First-principles data

formula  space group  system  theory  remark  result
aqueous Si(OH)₂F-H + OH⁻ reaction (Si-H bond broken)  -  3 further explicit waters, etchant at 1 mol/L, associative path  DLPNO-CCSD(T)/CBS//B3LYP-D4 plus ωB97M-V/SMD solvation  this method missed its lab check; in ωB97M-V/SMD it lies below a neighboring minimum, so is no barrier from that side  TS3 free energy referenced to the free reactants (H transfer, 25 °C) 6.0 kJ/mol
clean Ir(111)  -  surface Ir atom (bonded to 9 Ir, and to 2 N of the adsorbate; 0.3 Å above the adsorbate-free surface's top heavy atom) beside the adsorbed product of the step N2H4 → NH2* + NH2* (N2H4 dissociates at its N-N bond), coverage 0.98 per nm²  PBEsol ΔSCF on r²SCAN+rVV10 geometries  the product may have lower forms  Ir 4f7/2 binding energy (referenced to the Fermi level, calibrated to one measured line) 60.95 eV; Ir 4f7/2 relative binding energy (substrate line set to zero) 0.14 eV
bare TiN(100)  -  reaction [C2H3O2]* + Zr(NMe2)4 → NMe2* + [C2H3O2]Zr(NMe2)3* (Zr(NMe2)4 = tetrakis(dimethylamido)zirconium) at a full inhibitor layer of acetic acid (bound by AcOH → C2H3O2* + ½ H2; 5.6 per nm²), 1.78 nm² cell  r²SCAN+rVV10  not checked against measurements; a higher saddle may lie on the way; an unconfirmed saddle  energy of the transition state with respect to the separated reactants 1.41 eV
WSi2  I4/mmm  C11b structure, in uniaxial strain normal to (100), lateral lattice held  r2SCAN  past the first instability in r2SCAN  in-plane normal stress along [010] at maximum stress (tension positive) 15.7 GPa; normal stress σ acting in the plane at 90° to [010], at the highest point of the stress-strain curve (σ > 0 in tension) 11.2 GPa; smallest silicon–silicon separation at maximum stress between atoms that were neighbours at zero strain 2.52 Å; d_max(Si–Si) at peak stress over the neighbour pairs of the undeformed lattice 2.87 Å; minimum W–Si distance at maximum stress among atoms that are neighbors in the unstrained crystal 2.64 Å; d_max(W–Si) at peak stress over pairs that are neighbors at zero strain 2.82 Å
shorted FeCAP made of (001)-oriented Pca21 ZrO₂ and Al(111) electrodes  -  8 cation planes thick, fcc Al strained to fit the film, abrupt single-domain model, polarization counted from cubic fluorite  PBEsol with a finer k-mesh on r²SCAN+rVV10 geometries  the same calculation in HSE06 missed its lab check; the electrode is strained by up to 6.5%  conduction-band offset from the electrode Fermi level (P away from the interface) 1.16 eV; n-type SBH (polarization into the interface) 1.22 eV; hole SBH at the interface on the tail side of the polarization vector 2.65 eV; hole SBH at the interface on the head side of the polarization vector 2.59 eV
amorphous ZrO₂ film on amorphous Al₂O₃  -  Al atom (bonded to 3 O at 1.79 to 1.84 Å and 1 Al at 2.62 Å; 1.5 Å from the defect's centre; 4.7 Å into the amorphous Al2O3 from the interface) at an O vacancy (charge 0; 5.2 Å into the amorphous Al2O3 from the interface) in a stack  HSE06  one small model of the interface  net charge on Al from ground-state IAO population analysis 0.87 e
perovskite LaScO3  -  (111) film at 0% biaxial strain, space group P21/c, pseudocubic axes a ≤ b ≤ c, single domain at 0 K and fixed strain  LDA  not checked against measurements; functionals give different space groups  mean static dielectric constant ε_0 30.3; static dielectric constant perpendicular to the film 29.4; static relative permittivity along the a axis 30.7; static permittivity ε_b 30.2; zero-frequency relative permittivity for E ∥ c 30.2
bixbyite indium sesquioxide  -  vacancy-N pair (Vac_In–N_O), charge +4, C1 symmetry, local vibrational mode: the highest of 6 found about its light atoms  r2SCAN  its lab check passed, but had no case like this; further local modes may be missing  ν_harm(¹⁵N) − ν_harm(¹⁴N) for isotopic substitution of the defect N -35.6 1/cm
the gas-phase dissociative ionization e⁻ + CH2CN → CHCN⁺ + H + 2 e⁻  -  parent molecule: cyanomethyl radical  PBE0-D3(BJ)//ωB97X-D3(BJ)  not checked against measurements  0 K thermochemical limit for the reaction 15.04 eV
MoF3 adsorbed on Si-terminated Mo5Si3(110)  -  -  detailed balance with unit sticking on r²SCAN+rVV10//rev-vdW-DF2  the same calculation in rev-vdW-DF2 missed its lab check on binding energies  log10(k_d/s⁻¹) for desorption at 200 °C -16.3; log10(k_d/s⁻¹) for desorption at 300 °C -10.2; log10(k_d/s⁻¹) for desorption at 400 °C -6.0
amorphous SiO2 with 4.1 OH per nm²  -  MoCl5 adsorbed on a full inhibitor layer of trimethoxy(phenyl)silane (bound by SiPh(OMe)3 + H* → SiC8H11O2* + CH4O; 2.1 per nm²), 1.45 nm² cell, gas at 10 Pa  transition-state theory on rev-vdW-DF2//r²SCAN+rVV10  not checked against measurements; one patch of a glass that a learned potential made; the slab has a lower form; with estimated vibrations  log10 of the equilibrium fractional coverage by the intact molecule at 400 °C, ignoring reactions -9.2
fluorinated monoclinic HfO₂(1̄11) surface at a F coverage of 18.3 nm⁻²  -  ligand transfer F* + Al(C2H5)3 → C2H5* + AlF(C2H5)2, which hands C2H5 to a top Hf atom (originally bonded to 5 F and 3 O), 1.31 nm² cell  r²SCAN+rVV10  not checked against measurements; the starting site has a lower form; the surface is metastable, as it has a lower form  adsorption energy of the reactant in the initial state, negative when bound -0.98 eV; reaction energy at infinite separation of both reactants and products 0.15 eV; energy of the adsorbed product state with respect to the separated reactants -1.48 eV; E_des of the gaseous product 1.63 eV
reaction MoO2Cl2(g) + 4 BH3(g) → Mo(s) + 2 BH2Cl(g) + 2 BH2OH(g) + H2(g)  -  -  r²SCAN+rVV10//rev-vdW-DF2  this method missed its lab check, putting depositions too far uphill  ΔE_rxn (electronic) -4.39 eV; Gibbs free energy of reaction at 200 °C and 1 bar partial pressure of each gas -4.14 eV; Gibbs free energy of reaction at 300 °C and 1 bar partial pressure of each gas -4.13 eV; Gibbs free energy of reaction at 400 °C and 1 bar partial pressure of each gas -4.12 eV
polar orthorhombic (Pca21) HfO₂ with Ca on 3.12% of the cation sites and compensating vacancies on 1.56% of the O sites  -  (111) film at -1% biaxial strain, one quasi-random Hf31CaO63 cell, lowest unconstrained path found for polarization reversal in 32 formula units  HSE06 on r²SCAN+rVV10 geometries  not checked against measurements  polarisation switching barrier 38.4 meV per formula unit
N_O in low-density a-InGaZnO₄ (5.24 g/cm³)  -  at an O site originally bonded to Zn at 1.86 Å, Zn at 1.89 Å, In at 2.05 Å, Fermi level at the conduction band minimum, against ½N2 and ½O2  HSE06  a learned potential made the glass; not checked against measurements, and a related check on crystals missed; a single hole may be bound too weakly; one site in one model  formation energy of the defect in the 0 charge state 4.34 eV
the fifth transition state in the aqueous cleavage of the Si-Ge bond of SiF3-GeH3 (a cluster model of SiGe) by OH⁻  -  3 further explicit waters, etchant at 1 mol/L, associative path; at this point: H transfer  B3LYP-D4/C-PCM  -  internuclear distance of the scissile Si–Ge bond to the leaving group 4.198 Å; imaginary frequency (absolute value) 869 1/cm
CHCHCHCHCHC adsorbed on Ni(111)  -  -  rev-vdW-DF2  this method missed its lab check  E_f (vs. CH₄(g), H₂(g)) 5.97 eV
Si(110), with one H on each top Si atom, after replacing 7.2 H per nm² by Cl  -  1.25 nm² cell  r²SCAN+rVV10  -  q_Si from Bader analysis before modification, averaged over surface Si that will bond to 1 added Cl 0.67 e; mean net atomic charge (Bader) after modification, surface Si with 1 added Cl neighbors 0.67 e; mean d(Si–Si) of intact back bonds, pre-modification, surface Si receiving 1 added Cl 2.346 Å; average length of the unbroken Si–Si back bonds after surface modification, for surface Si atoms with 1 added Cl attached 2.335 Å
gaseous SnH2⁺  -  doublet, in loosely held pieces, cation of: tin dihydride  ωB97X-D3(BJ)  -  ZPE correction 0.324 eV
gaseous AlH(vinyl)  -  name: hydrido(vinyl)aluminium  ωB97X-D3(BJ)  -  Al–H distance (center to ligand) 1.604 Å; Al–C distance (center to ligand) 1.952 Å; θ_C-Al-H 114 deg
nitrogen incorporated in place of oxygen in an amorphous oxide of In, Ga and Zn in the atomic ratio 1:2:1  -  at an O site originally bonded to Ga at 1.85 Å, Ga at 1.86 Å, In at 2.22 Å  HSE06 (relaxed in HSE06)  a learned potential made the glass; not checked against measurements, and a related check on crystals missed; one site in one model; includes a lasting rearrangement of the glass  charge-state transition level (+/0) under the CBM 1.08 eV; charge-state transition level (0/-) under the CBM 0.90 eV; charge-state transition level (+/-) referenced to the VBM 1.83 eV; charge-state transition level (+/0) referenced to the VBM 1.74 eV; charge-state transition level (0/-) referenced to the VBM 1.92 eV
pseudomorphic Co/Al(111)  -  1 monolayer  r²SCAN+rVV10  -  surface work function 4.52 eV; d_min between first-ML atoms and substrate Al 2.42 Å; abs(m_s) per atom in the topmost layer, Hirshfeld partitioning 1.56 Bohr magnetons; first moment of the top layer's d-projected DOS relative to E_F -1.20 eV
4L MoS₂ (AbA/BcB/AbA/BcB)  -  sites lettered from the bottom, anions in capitals, doped by two symmetric gates, carriers at 300 K, atoms held fixed, steps are vacuum above minus below, each extrapolated to the plane midway between the outermost atoms  rev-vdW-DF2  the same calculation in r2SCAN+rVV10 missed its lab check  potential step ΔV at 3×10¹³ cm⁻² hole doping -61.0 mV; potential step ΔV at 1×10¹³ cm⁻² hole doping -68.4 mV; potential step ΔV at 0.3×10¹³ cm⁻² hole doping -65.6 mV; potential step ΔV at zero doping -63.0 mV; ΔV at n_e = 0.3×10¹³ cm⁻² -63.2 mV; ΔV at n_e = 1×10¹³ cm⁻² -57.9 mV
perovskite SrTiO3 with 1 Hf for Ti in 4 formula units  -  (001) film at -1% biaxial strain, space group P4, pseudocubic axes a ≤ b  PBEsol on r²SCAN+rVV10 geometries  this method missed its lab check; functionals give different space groups; for one orientation of the dopants  ε_∞ along a 5.68; electronic dielectric constant ε_∞ along b 5.68; high-frequency dielectric constant along c 5.48
gas-phase reaction Ru(iPr-amd)2 + H2O → Ru(OH)(iPr-amd) + HiPr-amd  -  iPr-amd: N,N'-diisopropylacetamidinato  PBE0-D3(BJ)  not checked against measurements  ΔrH(298 K) 114.9 kJ/mol; ΔS_rxn at 298 K and 1 bar 85 J/(mol K)
ferroelectric o-phase (Pca21) Hf₀.₅Zr₀.₅O₂ (001) layer between two grounded Ti-terminated TiN (111) contacts  -  8 cation planes thick, ordered alloy, rock-salt TiN strained to fit the film, abrupt single-domain model, polarization counted from cubic fluorite, with 1/2 O removed for each outermost cation at its top interface, polarized away from the top interface  LDA on r²SCAN+rVV10 geometries  not checked against measurements; the film became distorted at an interface; the reference film became distorted at an interface  change in electron barrier height at the top interface relative to the stoichiometric interface 0.15 eV
wet-chemical oxidation by aqueous H₂O₂ of the Si-Si bond of Si(OH)₂-Si on a Si(100)-like edge of a 10-atom Si cage cluster passivated with H  -  3 further explicit waters, etchant at 1 mol/L, multistep oxidation  PBE0-D3(BJ)/SMD//B3LYP-D4  this method missed its lab check; the change with temperature is unreliable  log10(k_Eyring/s⁻¹) per bond at 80 °C with 1 mol/L etchant 0.9
polar orthorhombic (Pca21) Hf0.5Zr0.5O2 with Y on 6.25% of the cation sites and compensating vacancies on 1.56% of the O sites  -  (111) film at -3% biaxial strain, one quasi-random Hf15Zr15Y2O63 cell, uniform polarization reversal through the tetragonal structure  r²SCAN+rVV10  this method missed its lab check; real films switch at far lower fields  homogeneous-switching coercive field from the path's steepest slope, forward 8.1 MV/cm; backward-switching intrinsic E_c, from the steepest gradient of the energy–polarization path 8.8 MV/cm
anatase TiO2 with 1 Dy for Ti and 1 F for O in 8 formula units  -  lowest arrangement found, stress-free, space group Cm  DD-PBE0 on r²SCAN+rVV10 geometries  not checked against measurements; the anatase cell is probably only metastable; 4f levels left out  calculated band gap 3.66 eV
random zinc-blende Al0.75In0.25As alloy  -  -  r2SCAN  -  mean QTAIM (Bader) charge of Al 2.10 e; mean QTAIM (Bader) charge of In 0.85 e; mean QTAIM (Bader) charge of As -1.79 e
CH3C(CH2)(O)C(CH)CH2 adsorbed on Ru(10-11)  -  -  rev-vdW-DF2  -  net charge of the adsorbed species by Bader analysis -1.17 e; work function change upon adsorption at one adsorbate per 0.93 nm² -0.84 eV; highest harmonic wavenumber of the adsorbate 3096 1/cm
Sn(NMe2)4 adsorbed on bare rutile SnO2(110)  -  coverage 0.78 per nm², intact  RPBE-D3//r²SCAN+rVV10  not checked against measurements; depends on the slab's thickness  adsorption energy (negative if bound) -2.37 eV